First-principles data

We ran MACE-MPA-0 (machine-learned potential) on CsLuMn2O6 [P-6m2] (external pressure of 3 GPa) and found that its volume is 12.3 Å³/atom.
When ordered ReS0.75Se1.25 [Cm] is calculated with PBE+D3(BJ), the volume is 18.8 Å³/atom.
When SiGe [P-3m1] is calculated with DFT-PBEsol, the volume is 21.4 Å³/atom.
When ordered Ga0.5Al0.5N [R3m] (under biaxial strain of +3% in the (0001) plane) is calculated with DFT-r2SCAN, the volume is 11.5 Å³/atom.